* wurtzite AlN (P63mc), Zn on Al's site next to a vacancy of Al, net spin 2 μB at charge 0 and 3 μB at charge -1: HSE (remark: the spin is unsure; may be a broken-symmetry spin state) configuration coordinate displacement ΔQ for the 0/-1 transition 1.06 amu^½ Å, max. atomic displacement, 0/-1 0.13 Å
* zircon (ZrSiO₄), aluminum incorporated on the silicon sublattice (AlSi), charge +1, spin 1, about C2 symmetry, nucleus: Al with 4 O at 1.68 to 1.79 Å, part of the defect, 1.79 Å from the atom with the most spin: HSE (remark: a lower, rearranged state exists; the isotropic part lacks core polarization) principal ²⁷Al hyperfine coupling of smallest magnitude -20.8 MHz, aluminum-27 A-tensor principal value ranked second by magnitude -22.6 MHz, aluminum-27 A-tensor principal value with the largest magnitude -24.0 MHz
* SiH2Cl2 adsorbed on a free monolayer of MoSe2, coverage 0.66 per nm², intact: r2SCAN+rVV10 (remark: not checked against measurements) electronic adsorption energy ΔE_ads, exothermic negative -0.32 eV
* combined attack of HF and H₃O⁺ on a GeH(SiH₃)₂-OH cluster representing SiGe with Ge–O bond rupture in aqueous medium, extra explicit H2O: 3, etchant: 1 mol/L, preassociated, mechanism: associative: PBE0-D3(BJ)/SMD//B3LYP-D4 (remark: this method missed its lab check; rough, as its top isn't a saddle) Gibbs energy of activation at 25 °C taken as the largest increase from the reactants or any preceding minimum 17.3 kJ/mol, log10 of the Eyring rate constant per bond (s⁻¹) at 25 °C and 1 M preassociated etchant 9.8
* (10-10)-oriented β-Si₃N₄ with 4.5 NH₂ and 4.5 NH surface species per nm², band of the N-H stretch of weakly hydrogen-bonded NH bonded to Hf and Si (one mode per cell) at the reacting site after the step N-H* + Hf(NMe2)4 → N-Hf(NMe2)3* + HNMe2, supercell cross-section 1.3 nm²: rev-vdW-DF2 (remark: not checked against measurements; the product may have lower forms) IR intensity per cell with the field normal to the surface 0.7 km/mol
* CH₃O on CO-precovered Mo(110) (7.1 CO/nm²), cell cross-section 1.12 nm^2: rev-vdW-DF2 minimum bond length from adsorbed-species oxygen to surface molybdenum 2.11 Å, longest C–H bond in the adsorbed species 1.10 Å, d(C–O) in the adsorbate 1.47 Å
* F-terminated bixbyite Y₂O₃(111) (3.1 F nm⁻²), reaction Y* + 3 F* + 3 Ga(NMe2)3(g) → Y vacancy + Y(NMe2)3(g) + 3 GaF(NMe2)2(g) at a top Y atom (originally bonded to 3 O and 3 F), 1.94 nm^2 surface supercell: RPBE//r2SCAN+rVV10 (remark: r2SCAN+rVV10 missed its lab check on which materials etch) total reaction energy per atom removed 7.95 eV
* near-interface Si dangling bond with two O and one Si back-bonds at SiO₂ on Si(111), 1.4 Å into the amorphous SiO2 from interface 1, total charge +1, reaction: Si-H + H in a bond of the channel → bare Si + H2: HISS (remark: one path at one site in one model; the reactants have a lower arrangement; the same calculation in HSE06 missed its lab check) activation barrier in the forward direction 1.47 eV, energy of the final state relative to the initial state 0.24 eV
* gas-phase dissociative ionization e⁻ + MgCpCl → MgCp + Cl⁺ + 2 e⁻: CCSD(T)//ωB97X-D3(BJ) (remark: not checked against measurements) minimum energy thermochemically required for the reaction at 0 K 17.77 eV
* Rh(cyclo[C(CH₂)CHCHCHCH]) adsorbate on O-covered Rh(211) at 5.6 O atoms per nm², cell cross-section 1.07 nm^2: RPBE//rev-vdW-DF2 (remark: the same calculation in rev-vdW-DF2 missed its lab check on clean surfaces; the search may have missed a lower arrangement of the layer) reaction energy of formation from solid rhodium, gaseous CH₄ and gaseous H₂ 7.10 eV
* the gas-phase oxidative addition TaHCp2 + HF → TaH2Cp2F: ωB97M-V//ωB97X-D3(BJ) (remark: this method missed its lab check on transition metals' reaction enthalpies; strong spin-orbit coupling is left out) ΔH of reaction at 298 K -178.6 kJ/mol, reaction Gibbs energy ΔrG at 100 °C and 1 bar -119.2 kJ/mol, reaction Gibbs energy ΔrG at 200 °C and 1 bar -103.3 kJ/mol, reaction Gibbs energy ΔrG at 300 °C and 1 bar -87.3 kJ/mol, reaction Gibbs energy ΔrG at 400 °C and 1 bar -71.4 kJ/mol
* ordered Hf₀.₅Zr₀.₅O₂ (Pc), defect pair of nitrogen incorporated on the oxygen sublattice and yttrium incorporated on the hafnium sublattice (NO–YHf), polar orthorhombic phase, Hf and Zr in alternate (001) planes, charge +3, spin 1/2, on the O site with 2 Hf and 1 Zr at a mean 2.11 Å, about C1 symmetry, nucleus: Y with 7 O at 2.09 to 2.77 Å and 1 N at 2.34 Å, part of the defect, 2.34 Å from the atom with the most spin: HSE (remark: the isotropic part lacks core polarization) isotropic HFCC of ⁸⁹Y -3.63 MHz, ⁸⁹Y dipolar hyperfine coupling constant T (A∥ = A_iso + 2T) -3.18 MHz